* GdIr2Si2 (space group I4/mmm): r²SCAN magnetic moment per atom 0.00 μB per atom
* LuNbO4 (space group P21/c): r²SCAN ⟨d_NN⟩ (Lu site, 6-fold coordination) 2.213 Å
* SrH₂PbO₂BrCl (space group Cm), +3% [100] uniaxial strain, lateral dimensions fixed: r²SCANh computed E_g (direct) 4.381 eV
* GaAl3N4 (space group R-3m): PBEsol volume per atom 8.6 A^3/atom